DFT-r2SCAN predicts that Sr4RuN4 (C2/c) has a mean bond length at the Sr site for 4-fold coordination of 2.650 angstrom.